Q: What does DFT (PBEsol) give for layered hexagonal (held flat) AlN with Hf on 6.25% of the cation sites and compensating vacancies on 2.08% of the cation sites (stress-free, one quasi-random Al44Hf3N48 cell) (remark: not checked against measurements)?
A: The energy relative to the wurtzite phase is 142.8 meV per formula unit.

Task: estimate the HSE06 on r2SCAN+rVV10 geometries result for the rock-salt phase of Al0.75Sc0.25N containing 6.25 at.% Ca (cation basis) with a compensating N-site vacancy fraction of 2.08% (zero pressure, one Al33Sc12Ca3N47 SQS) (remark: the same calculation in r2SCAN+rVV10 missed its lab check).
Answer: energy relative to the wurtzite phase 155.4 meV per formula unit

Task: estimate the DFT (PBEsol) result for rock salt-type AlN:Ca,Zr (25% Ca, 25% Zr, relative to all cations) (zero pressure, one Al24Ca12Zr12N48 SQS) (remark: the same calculation in r2SCAN+rVV10 missed its lab check).
Answer: energy relative to the wurtzite phase 36.5 meV per formula unit

Task: estimate the DFT (r2SCAN) result for cubic zinc-blende AlN with 8.33% of the cations substituted by Cr (zero pressure, one Al44Cr4N48 SQS) (remark: not checked against measurements).
Answer: energy relative to the wurtzite phase 34.9 meV per formula unit

Q: What does DFT (PBEsol) give for rock salt Ga0.75Sc0.25N with Y on 4.17% of the cation sites (stress-free, one quasi-random Ga34Sc12Y2N48 cell) (remark: the same calculation in r2SCAN+rVV10 missed its lab check)?
A: The energy relative to the wurtzite phase is 413.8 meV per formula unit.

Q: What does DFT (PBEsol) give for sphalerite-type GaN with Zn and Zr occupying 8.33% and 8.33% of the cation sublattice, respectively (zero pressure, one Ga40Zn4Zr4N48 SQS) (remark: not checked against measurements)?
A: The energy relative to the wurtzite phase is 7.3 meV per formula unit.

Task: estimate the HSE06 on r2SCAN+rVV10 geometries result for zinc blende GaN with As on 8.33% of the anion sites (stress-free, Ga48N44As4 cell) (remark: not checked against measurements).
Answer: energy relative to the wurtzite phase 12.3 meV per formula unit

Q: What does DFT-LDA give for cubic zinc-blende ZnO with 16.7% of the cations substituted by Sr (zero pressure, one Zn40Sr8O48 SQS) (remark: not checked against measurements)?
A: The energy relative to the wurtzite phase is 27.3 meV per formula unit.

Q: What does DFT (PBEsol) give for cubic zinc-blende Ga0.75Sc0.25N with 16.7% of the cations substituted by Y (zero pressure, one Ga28Sc12Y8N48 SQS) (remark: not checked against measurements)?
A: The energy relative to the wurtzite phase is 72.5 meV per formula unit.

Q: What does DFT (PBEsol) give for GaN:Lu (25 cat%), layered hexagonal structure with the layers fixed flat (zero pressure, one Ga36Lu12N48 SQS) (remark: not checked against measurements)?
A: The energy relative to the wurtzite phase is 275.8 meV per formula unit.

Task: estimate the DFT (PBEsol) result for AlN:Lu (41.7 cat%), layered hexagonal structure with the layers fixed flat (zero pressure, one Al28Lu20N48 SQS) (remark: not checked against measurements).
Answer: energy relative to the wurtzite phase 97.3 meV per formula unit

Task: estimate the DFT (r2SCAN) result for cubic zinc-blende ZnO with 25% of the cations substituted by Mg (zero pressure, one Zn36Mg12O48 SQS) (remark: not checked against measurements).
Answer: energy relative to the wurtzite phase 21.7 meV per formula unit

Q: What does DFT (PBEsol) give for Zn/Hf co-substituted GaN in the layered hexagonal phase, kept flat, with cation-site fractions of 8.33% and 8.33%, respectively (zero pressure, one Ga40Zn4Hf4N48 SQS) (remark: not checked against measurements)?
A: The energy relative to the wurtzite phase is 344.5 meV per formula unit.

Q: What does DFT-LDA give for zinc blende GaN with La on 16.7% of the cation sites (stress-free, one quasi-random Ga40La8N48 cell) (remark: not checked against measurements)?
A: The energy relative to the wurtzite phase is 36.8 meV per formula unit.

Q: What does HSE06 on r2SCAN+rVV10 geometries give for zinc blende GaN with Y on 33.3% of the cation sites (stress-free, one quasi-random Ga32Y16N48 cell) (remark: not checked against measurements)?
A: The energy relative to the wurtzite phase is 77.1 meV per formula unit.

Task: estimate the DFT (PBEsol) result for zinc-blende AlN co-doped with 8.33% Be on the cation sublattice and 8.33% O on the anion sublattice (zero pressure, one Al44Be4N44O4 SQS) (remark: not checked against measurements).
Answer: energy relative to the wurtzite phase 40.0 meV per formula unit

Q: What does DFT (r2SCAN) give for Zn/Si co-substituted AlN in the layered hexagonal phase, kept flat, with cation-site fractions of 16.7% and 16.7%, respectively (zero pressure, one Al32Zn8Si8N48 SQS) (remark: not checked against measurements)?
A: The energy relative to the wurtzite phase is 342.3 meV per formula unit.

Q: What does r2SCAN+rVV10 give for layered hexagonal (held flat) Al0.67Sc0.33N with Y on 4.17% of the cation sites (stress-free, one quasi-random Al30Sc16Y2N48 cell) (remark: not checked against measurements)?
A: The energy relative to the wurtzite phase is 86.7 meV per formula unit.

Task: estimate the DFT (r2SCAN) result for rock salt-type GaN:Ca,Hf (4.17% Ca, 4.17% Hf, relative to all cations) (zero pressure, one Ga44Ca2Hf2N48 SQS) (remark: the same calculation in r2SCAN+rVV10 missed its lab check).
Answer: energy relative to the wurtzite phase 792.5 meV per formula unit

Task: estimate the r2SCAN+rVV10 result for cubic zinc-blende AlN with 33.3% of the cations substituted by Sc (zero pressure, one Al32Sc16N48 SQS) (remark: not checked against measurements).
Answer: energy relative to the wurtzite phase 103.6 meV per formula unit

Task: estimate the DFT (r2SCAN) result for rocksalt-structured AlN with substitutional Er at a cation fraction of 8.33% (zero pressure, one Al44Er4N48 SQS) (remark: the same calculation in r2SCAN+rVV10 missed its lab check).
Answer: energy relative to the wurtzite phase 375.5 meV per formula unit

Task: estimate the DFT (r2SCAN) result for cubic zinc-blende GaN with 16.7% of the cations substituted by Yb (zero pressure, one Ga40Yb8N48 SQS) (remark: not checked against measurements).
Answer: energy relative to the wurtzite phase 42.9 meV per formula unit

Q: What does DFT (PBEsol) give for rocksalt-structured GaN with substitutional Sc at a cation fraction of 50% (zero pressure, one Ga24Sc24N48 SQS) (remark: the same calculation in r2SCAN+rVV10 missed its lab check)?
A: The energy relative to the wurtzite phase is 119.5 meV per formula unit.

Task: estimate the DFT (r2SCAN) result for sphalerite-type AlN with Zn and W occupying 25% and 8.33% of the cation sublattice, respectively (zero pressure, one Al32Zn12W4N48 SQS) (remark: not checked against measurements).
Answer: energy relative to the wurtzite phase -32.4 meV per formula unit

Q: What does DFT (r2SCAN) give for rock salt AlN with Be on 16.7% of the cation sites and Hf on 16.7% of the cation sites (stress-free, one quasi-random Al32Be8Hf8N48 cell) (remark: the same calculation in r2SCAN+rVV10 missed its lab check)?
A: The energy relative to the wurtzite phase is 261.4 meV per formula unit.

Q: What does HSE06 on r2SCAN+rVV10 geometries give for zinc blende AlN with Mg on 25% of the cation sites and Zr on 25% of the cation sites (stress-free, one quasi-random Al24Mg12Zr12N48 cell) (remark: not checked against measurements)?
A: The energy relative to the wurtzite phase is 107.2 meV per formula unit.

Q: What does DFT-LDA give for rock salt GaN with Sc on 16.7% of the cation sites (stress-free, one quasi-random Ga40Sc8N48 cell) (remark: the same calculation in r2SCAN+rVV10 missed its lab check)?
A: The energy relative to the wurtzite phase is 570.0 meV per formula unit.

Q: What does r2SCAN+rVV10 give for zinc blende ZnO with uncompensated vacancies on 4.17% of the O sites (fully relaxed Zn48O46 supercell) (remark: not checked against measurements)?
A: The energy relative to the wurtzite phase is 17.9 meV per formula unit.

Q: What does DFT (PBEsol) give for rock salt-type AlN:Ca,V (33.3% Ca, 16.7% V, relative to all cations) (zero pressure, one Al24Ca16V8N48 SQS) (remark: the same calculation in r2SCAN+rVV10 missed its lab check)?
A: The energy relative to the wurtzite phase is 61.1 meV per formula unit.

Q: What does DFT (r2SCAN) give for zinc blende Ga0.75Sc0.25N with Lu on 4.17% of the cation sites (stress-free, one quasi-random Ga34Sc12Lu2N48 cell) (remark: not checked against measurements)?
A: The energy relative to the wurtzite phase is 61.5 meV per formula unit.

Task: estimate the r2SCAN+rVV10 result for layered h-AlN (constrained flat) with 8.33% In on the cation sublattice and the dopants successively filling adjacent c-planes (fully relaxed Al44In4N48 supercell) (remark: not checked against measurements).
Answer: energy relative to the wurtzite phase 273.3 meV per formula unit

Q: What does r2SCAN+rVV10 give for zinc blende Al0.67Sc0.33N with P on 8.33% of the anion sites (zero pressure, one Al32Sc16P4N44 SQS) (remark: not checked against measurements)?
A: The energy relative to the wurtzite phase is 105.5 meV per formula unit.